TlGaSe2 (I222) / PBEsol / computed smallest direct gap 0.505 eV